{"formula": "AuIn", "sg": "R-3m, rhombohedral", "xc": "PBEsol", "density of electronic states g(E) within roughly 0.2 eV on either side of the Fermi level [states/eV per atom]": 0.349, "relative energy E_rel (reference: Cm structure) [meV per atom]": -57.81}
{"formula": "FeCo2Pt", "sg": "Fm-3m, cubic", "xc": "PBE", "density of electronic states g(E) within roughly 0.2 eV on either side of the Fermi level [states/eV per atom]": 1.408, "mean Fermi velocity ⟨vF⟩ [10⁵ m/s]": 2.370, "spin polarization near EF [%]": -79.20, "highest spin moment of any atom [μ_B]": 2.817, "ħω_p (directional average) [eV]": 5.866, "direction-averaged ρλ [10⁻¹⁶ Ω m²]": 6.413}
{"formula": "Ge2SbGaTe5", "sg": "P3m1", "case": "+2.4% biaxial strain in the (0001) plane, other dimensions held", "xc": "rev-vdW-DF2", "remark": "doubtful: the k-mesh, or the interpolation on it, may be too coarse", "density of electronic states g(E) within roughly 0.2 eV on either side of the Fermi level [states/eV per atom]": 0.273}
{"formula": "ScNbSi2", "sg": "Pmc2_1, orthorhombic", "case": "(001) biaxial strain, ε = -1%", "xc": "PBE", "density of electronic states g(E) within roughly 0.2 eV on either side of the Fermi level [states/eV per atom]": 0.269, "E(ε) − E(0) [meV per atom]": 2.881, "average in-plane normal stress (+ tensile, − compressive) [GPa]": -2.701}
{"formula": "Ta3NbRu4", "sg": "I4/mmm, tetragonal", "case": "uniaxial [001] strain of +3.6%", "xc": "LDA", "density of electronic states g(E) within roughly 0.2 eV on either side of the Fermi level [states/eV per atom]": 0.867}
{"formula": "ZrSiGe2", "sg": "P3m1, trigonal", "xc": "PBE", "density of electronic states g(E) within roughly 0.2 eV on either side of the Fermi level [states/eV per atom]": 0.551}
{"formula": "PtPdNi2", "sg": "C2/m, monoclinic", "xc": "LAK", "density of electronic states g(E) within roughly 0.2 eV on either side of the Fermi level [states/eV per atom]": 0.429, "mean Fermi velocity ⟨vF⟩ [10⁵ m/s]": 5.943, "spin polarization near EF [%]": -32.23, "highest spin moment of any atom [μ_B]": 1.061}
{"formula": "IrSi", "sg": "F-43m, cubic", "case": "at 12 gigapascals", "xc": "PBE+SOC", "density of electronic states g(E) within roughly 0.2 eV on either side of the Fermi level [states/eV per atom]": 0.383, "mean Fermi velocity ⟨vF⟩ [10⁵ m/s]": 7.924}
{"formula": "KLaNbRuO6", "sg": "F-43m, cubic", "xc": "PBEsol", "density of electronic states g(E) within roughly 0.2 eV on either side of the Fermi level [states/eV per atom]": 0.394, "spin polarization near EF [%]": -26.21, "highest spin moment of any atom [μ_B]": 0.458}
{"formula": "NbNI", "case": "sheet", "xc": "LDA", "density of electronic states g(E) within roughly 0.2 eV on either side of the Fermi level [states/eV per atom]": 0.519}
{"formula": "L21 TaRu2Al", "xc": "PBE", "density of electronic states g(E) within roughly 0.2 eV on either side of the Fermi level [states/eV per atom]": 0.031}
{"formula": "WReSe3Te", "sg": "P3m1, trigonal", "case": "at 6 gigapascals", "xc": "PBEsol", "density of electronic states g(E) within roughly 0.2 eV on either side of the Fermi level [states/eV per atom]": 0.571}
{"formula": "Zr2FePt3", "sg": "R-3m, rhombohedral", "xc": "PBEsol", "remark": "doubtful", "density of electronic states g(E) within roughly 0.2 eV on either side of the Fermi level [states/eV per atom]": 1.297}
{"formula": "GeSi3C3Sn", "sg": "P3m1", "xc": "GFN1-xTB (tight binding)", "density of electronic states g(E) within roughly 0.2 eV on either side of the Fermi level [states/eV per atom]": 0.344, "elastic stiffness coefficient c11 [GPa]": 270.7, "elastic stiffness coefficient c12 [GPa]": 120.3, "elastic stiffness coefficient c13 [GPa]": 28.87, "elastic stiffness coefficient c33 [GPa]": 96.56, "elastic stiffness coefficient c44 [GPa]": -81.99}
{"formula": "NiOsCl6", "sg": "C2, monoclinic", "xc": "LDA", "density of electronic states g(E) within roughly 0.2 eV on either side of the Fermi level [states/eV per atom]": 0.493, "highest spin moment of any atom [μ_B]": 0.917}
{"formula": "MgMn", "sg": "Pm-3m, cubic", "case": "in the unit cell of LiMg", "xc": "WC", "density of electronic states g(E) within roughly 0.2 eV on either side of the Fermi level [states/eV per atom]": 0.868, "mean Fermi velocity ⟨vF⟩ [10⁵ m/s]": 4.315, "spin polarization near EF [%]": -56.65, "highest spin moment of any atom [μ_B]": 3.663}
{"formula": "TiCoSi", "sg": "P-62m", "case": "-4.5% biaxial strain in the (0001) plane, other dimensions held", "xc": "PBE", "density of electronic states g(E) within roughly 0.2 eV on either side of the Fermi level [states/eV per atom]": 0.563}
{"formula": "B4N2AsP", "sg": "P1, triclinic", "case": "uniaxial [001] strain of +2%", "xc": "GFN1-xTB (tight binding)", "density of electronic states g(E) within roughly 0.2 eV on either side of the Fermi level [states/eV per atom]": 0.217, "E(ε) − E(0) [meV per atom]": 2.283, "uniaxial stress (tension positive) [GPa]": 3.700}
{"formula": "Ti2TaVC4", "sg": "C2/m, monoclinic", "case": "(001) biaxial strain, ε = -3%", "xc": "PBEsol", "density of electronic states g(E) within roughly 0.2 eV on either side of the Fermi level [states/eV per atom]": 0.348, "average in-plane normal stress (+ tensile, − compressive) [GPa]": -22.52}
{"formula": "Nb2AsP", "sg": "Imm2", "case": "+1.5% shear strain between [010] and [100]", "xc": "PBE", "remark": "doubtful", "density of electronic states g(E) within roughly 0.2 eV on either side of the Fermi level [states/eV per atom]": 0.172, "mean Fermi velocity ⟨vF⟩ [10⁵ m/s]": 3.111}
{"formula": "InTaO2", "sg": "R-3m, rhombohedral", "xc": "PBEsol", "density of electronic states g(E) within roughly 0.2 eV on either side of the Fermi level [states/eV per atom]": 0.436}
{"formula": "Hf2ZrTi2N5", "sg": "R-3m, rhombohedral", "case": "uniaxial [0001] strain of +0.75%", "xc": "PBE", "density of electronic states g(E) within roughly 0.2 eV on either side of the Fermi level [states/eV per atom]": 0.400, "E(ε) − E(0) [meV per atom]": 0.610, "uniaxial stress (tension positive) [GPa]": 2.522}
{"formula": "Cu3Au-type Cu3Pt", "xc": "r2SCAN", "density of electronic states g(E) within roughly 0.2 eV on either side of the Fermi level [states/eV per atom]": 0.396}
{"formula": "Au2CuSn", "sg": "C2/m, monoclinic", "case": "at 0.5 gigapascals", "xc": "PBE", "density of electronic states g(E) within roughly 0.2 eV on either side of the Fermi level [states/eV per atom]": 0.260, "mean Fermi velocity ⟨vF⟩ [10⁵ m/s]": 9.344}
{"formula": "RhCd2", "sg": "P4/mmm, tetragonal", "case": "(001) biaxial strain, ε = +0.8%", "xc": "PBE", "density of electronic states g(E) within roughly 0.2 eV on either side of the Fermi level [states/eV per atom]": 0.370, "mean Fermi velocity ⟨vF⟩ [10⁵ m/s]": 7.269}
{"formula": "FePtNi2", "sg": "Fm-3m", "xc": "PBE", "remark": "doubtful: a missing or small moment may come from starting with too little spin, or none", "density of electronic states g(E) within roughly 0.2 eV on either side of the Fermi level [states/eV per atom]": 2.349, "mean Fermi velocity ⟨vF⟩ [10⁵ m/s]": 1.761}
{"formula": "ScGa3C3", "sg": "P-6m2", "xc": "r2SCAN", "density of electronic states g(E) within roughly 0.2 eV on either side of the Fermi level [states/eV per atom]": 0.547}
{"formula": "CrNbS4", "case": "two-dimensional structure", "xc": "LDA", "remark": "not the ground state", "density of electronic states g(E) within roughly 0.2 eV on either side of the Fermi level [states/eV per atom]": 0.560, "spin polarization near EF [%]": 23.70, "highest spin moment of any atom [μ_B]": 2.084}
{"formula": "TaWS4", "sg": "P-6m2, hexagonal", "case": "(0001) biaxial strain, ε = -1.5%", "xc": "r2SCAN+D3(BJ)", "density of electronic states g(E) within roughly 0.2 eV on either side of the Fermi level [states/eV per atom]": 0.378, "E(ε) − E(0) [meV per atom]": 7.984, "average in-plane normal stress (+ tensile, − compressive) [GPa]": -4.650}
{"formula": "Nb2Se3", "sg": "P2_1/m, monoclinic", "case": "uniaxial [100] strain of -1.2%", "xc": "r2SCAN", "density of electronic states g(E) within roughly 0.2 eV on either side of the Fermi level [states/eV per atom]": 0.470}
{"formula": "WB4", "sg": "Immm, orthorhombic", "case": "(001) biaxial strain, ε = +0.75%", "xc": "rev-vdW-DF2", "density of electronic states g(E) within roughly 0.2 eV on either side of the Fermi level [states/eV per atom]": 0.084}
{"formula": "TiSnTe4", "sg": "P3m1", "xc": "MS2", "density of electronic states g(E) within roughly 0.2 eV on either side of the Fermi level [states/eV per atom]": 0.475}